Calculated properties

crystal	space group	functional	result
La3CoGa3	C2/m	r2SCAN	lanthanum 5d occupation number per atom 2.2; occupied La 5d band centre relative to EF -1.68 eV; lanthanum 4f occupation number per atom 0.1; occupied La 4f band centre relative to EF -1.09 eV; cobalt 3d occupation number per atom 7.7; occupied Co 3d band centre relative to EF -2.09 eV
Tl4OTe	P21/m	r²SCAN+rVV10	tellurium 5s occupation number per atom 1.7; occupied Te 5s band centre relative to EF -10.63 eV; tellurium 5p occupation number per atom 4.3; occupied Te 5p band centre relative to EF -1.90 eV
Th6RuSn2	P-62m, #189	r2SCAN	volume-normalized absorption cross section of a small nanosphere in water (400–700 nm) 15 μm²/μm³; volume-normalized absorption cross section of a small nanosphere in water (700–1350 nm) 3.4 μm²/μm³
Gd5Pd2O12	C2/m, #12	r2SCAN	formation energy from the elements -2.65 eV per atom
LT-TiPtGe	-	r2SCAN	electron effective mass mn* (density of states) 1.4 m0; Nc at room temperature 4.3e+19 per cm³; energy separation between the two lowest conduction bands 0.14 eV; effective mass (holes) 1.1 m0; hole density-of-states effective mass 3.9 m0; effective DOS Nv (T = 300 K) 2e+20 per cm³
SrMg2Au2Zn2	R-3m, #166	r2SCAN	unscreened Drude plasma energy 5.97 eV; unscreened plasma energy (minimum over polarisation directions) 4.00 eV; lowest bulk plasmon energy 8.89 eV; plasmonic quality factor −ε1/ε2 at 633 nm 1.6; solar absorptance αs (opaque) 28 %; luminous transmittance of a 10 nm thick film 48 %
Zr4SiN2	Cmcm	r2SCAN	zirconium 4d occupation number per atom 2.8; occupied Zr 4d band centre relative to EF -2.80 eV; silicon 3p occupation number per atom 3.0; occupied Si 3p band centre relative to EF -3.10 eV; nitrogen 2p occupation number per atom 4.1; occupied N 2p band centre relative to EF -4.94 eV
BaAu9Sb2	R-3m, #166	r2SCAN	CIE 1976 lightness 80; a* (CIELAB colour) 2; CIELAB b* 2; C*ab 3
Tl2HgReCl8	P-1, #2	r²SCAN+rVV10 shifted to the HSE06 gap	energy at which direct absorption first reaches 1 per micrometre 2.95 eV; theoretical optical absorption onset relative to Eg 0.17 eV; energy at which direct absorption first reaches 10 per micrometre 3.93 eV; direct-transition absorption coefficient α(589 nm) 0.00 per μm; ideal PCE at 0.5 μm absorber thickness (direct transitions only) 3.7 %
ZrNiCd	Cmcm, #63	r2SCAN	formation energy from the elements -0.37 eV per atom
Ba4PdGa3	Pmm2, #25	r2SCAN	plasma frequency 2.26 eV; rms band velocity at the Fermi level 2.61 ×10⁵ m/s; bulk resistivity × electron mean free path 27.7 ×10⁻¹⁶ Ω m²; minimum plasma frequency 1.50 eV; ωp,max 2.90 eV; resistivity scaling figure of merit ρλ for the best axis 18.9 ×10⁻¹⁶ Ω m²
alpha-Np	-	r2SCAN	unscreened Drude plasma energy 2.56 eV; unscreened plasma energy (minimum over polarisation directions) 2.44 eV; lowest bulk plasmon energy 14.92 eV; solar absorptance αs (opaque) 33 %; luminous transmittance of a 10 nm thick film 10 %; spectral extent of optical hyperbolicity 0.00 eV
Li2In2Se3S	C2	r²SCAN+rVV10 shifted to the HSE06 gap	RI at 589 nm (along b) 2.44; refractive index at 589 nm for light polarized at 18° to a 2.45; refractive index at 589 nm at 45° to the c axis 2.46
CuGa4AlTe8	P-42m, #111	r²SCAN+rVV10 shifted to the HSE06 gap	no(589 nm) 3.26; RI at 589 nm (along c) 3.79
BaMg2PdZn	P4/mmm	r2SCAN	EFG tensor eigenvalue Vzz for Ba -0.38 ×10²¹ V/m²; EFG asymmetry (Ba) 0.00; absolute value of the nuclear quadrupole coupling constant of barium 2.17 MHz; highest ν_NQR(Ba) 1.08 MHz; EFG tensor eigenvalue Vzz for Mg -3.47 ×10²¹ V/m²; EFG asymmetry (Mg) 0.23
boron subarsenide (B6As)	-	r2SCAN	conduction-band effective mass 0.34 m0
AgInGeTe4	I-4, #82	r²SCAN+rVV10	mean Bader atomic volume of silver 25.1 Å^3; mean Bader atomic volume of indium 24.4 Å^3; mean Bader atomic volume of germanium 20.7 Å^3; mean Bader atomic volume of tellurium 38.6 Å^3
AsSeS	P21	r²SCAN+rVV10	arsenic 4s occupation number per atom 1.8; VBM-referenced center of mass of the occupied As 4s partial DOS -10.74 eV; arsenic 4p occupation number per atom 2.8; selenium 4p occupation number per atom 4.1; VBM-referenced center of mass of the occupied Se 4p partial DOS -3.07 eV; sulfur 3p occupation number per atom 4.4
Cs2Pu2Cl7	Cmmm, #65	r²SCAN+rVV10	net magnetization 0.35 T; spin polarization P at the Fermi energy 100 %
SrNdAgS3	C2/m, #12	r²SCAN shifted to the HSE06 gap	long-wavelength refractive index 2.43; ε∞ 5.91; real part of the complex refractive index at 589 nm 2.62; long-wavelength refractive-index anisotropy 0.035; Δn at 589 nm 0.080; energy at which direct absorption first reaches 1 per micrometre 2.50 eV
Li4RhSiO6	C2, #5	HSE06	theoretical Eg 1.48 eV
RbSr2Ta3O10	P4/mmm	r2SCAN	mean Bader charge on rubidium atoms 0.90 e; mean Bader charge on strontium atoms 1.64 e; mean Bader charge on tantalum atoms 2.97 e; mean Bader charge on oxygen atoms -1.31 e
Na2MgZr2Se6	C2/m, #12	r²SCAN+rVV10	EFG tensor eigenvalue Vzz for Na -0.197 ×10²¹ V/m²; EFG asymmetry (Na) 0.42; absolute value of the nuclear quadrupole coupling constant of sodium 0.495 MHz; highest ν_NQR(Na) 0.255 MHz; EFG tensor eigenvalue Vzz for Mg -0.30 ×10²¹ V/m²; EFG asymmetry (Mg) 0.38
AgCr2PaO8	I-4m2, #119	r2SCAN	opposite-spin valence band edge below the VBM 1.02 eV; opposite-spin CBM relative to the overall CBM 0.05 eV